Calculated properties

## tetragonal (P42/nmc) HfO2 with Gd on 3.12% of the cation sites and Ta on 3.12% of the cation sites, stress-free, one quasi-random Hf30GdTaO64 cell
r2SCAN+rVV10 results
remark: the atoms moved further after the cell was relaxed, which leaves some stress
ECN of O: 3.2
average length of bonds to O: 2.129 Å

## ZrO2 + 3.12 at.% La + 3.12 at.% Nb (cation basis), orthorhombic Pbca, antipolar, stress-free, one quasi-random Zr30LaNbO64 cell
r2SCAN+rVV10 results
ECN of O: 3.4
average length of bonds to O: 2.147 Å

## ZnO (wurtzite), Li content 4.17% and B content 4.17% of cation sites, stress-free, one quasi-random Zn44Li2B2O48 cell
r2SCAN+rVV10 results
ECN of O: 3.5
average length of bonds to O: 1.882 Å

## antipolar orthorhombic (Pbca) Hf0.5Zr0.5O2 doped with 6.25 cat.% Gd, charge-compensated by oxygen vacancies on 1.56% of the O sites, clamped to the polar phase's (001) plane at -1% biaxial strain, in its own lowest orientation, one quasi-random Hf15Zr15Gd2O63 cell
r2SCAN+rVV10 results
ECN of O: 3.4
average length of bonds to O: 2.137 Å

## tetragonal P42/nmc Hf0.5Zr0.5O2 with Ce substituting 9.38% of the cations, stress-free, one quasi-random Zr15Hf14Ce3O64 cell
r2SCAN+rVV10 results
ECN of O: 3.4
average length of bonds to O: 2.165 Å

## polar orthorhombic (Pca21) Hf0.5Zr0.5O2 with Al on 12.5% of the cation sites and F on 6.25% of the anion sites, stress-free, one quasi-random Hf14Zr14Al4O60F4 cell
r2SCAN+rVV10 results
remark: a more distorted form of the stress-free polar phase is lower
ECN of O: 3.2
average length of bonds to O: 2.086 Å
ECN of F: 2.3
average length of bonds to F: 2.144 Å

## antipolar orthorhombic (Pbca) ZrO2 with Y on 6.25% of the cation sites, Ge on 3.12% of the cation sites and compensating vacancies on 1.56% of the O sites, stress-free, one quasi-random Zr29Y2GeO63 cell
r2SCAN+rVV10 results
ECN of O: 3.3
average length of bonds to O: 2.135 Å

## vacancy-compensated La-doped Pca2₁ Hf0.5Zr0.5O2, La on 6.25% of cation sites and vacancies on 1.56% of O sites, (001) film at +1% biaxial strain, one quasi-random Hf15Zr15La2O63 cell
r2SCAN+rVV10 results
ECN of O: 3.3
average length of bonds to O: 2.148 Å

## ZrO2, tetragonal, S.G. P42/nmc, cation sites 3.12% In and 3.12% Ta, stress-free, one quasi-random Zr30InTaO64 cell
r2SCAN+rVV10 results
ECN of O: 3.3
average length of bonds to O: 2.146 Å

## monoclinic (P21/c) Hf0.5Zr0.5O2 with Y on 6.25% of the cation sites and compensating vacancies on 1.56% of the O sites, clamped to the polar phase's (111) plane at +1% biaxial strain, in its own lowest orientation, one quasi-random Hf15Zr15Y2O63 cell
r2SCAN+rVV10 results
remark: the monoclinic phase is strongly distorted
ECN of O: 3.1
average length of bonds to O: 2.132 Å

## antipolar orthorhombic (Pbca) HfO2 with Al on 12.5% of the cation sites and Ta on 12.5% of the cation sites, stress-free, one quasi-random Hf24Al4Ta4O64 cell
r2SCAN+rVV10 results
ECN of O: 3.3
average length of bonds to O: 2.091 Å

## vacancy-compensated Sc-doped Pca2₁ Hf0.5Zr0.5O2, Sc on 6.25% of cation sites and vacancies on 1.56% of O sites, clamped to the polar phase's (001) plane at -1% biaxial strain, in its own lowest orientation, one quasi-random Hf15Zr15Sc2O63 cell
r2SCAN+rVV10 results
ECN of O: 3.4
average length of bonds to O: 2.126 Å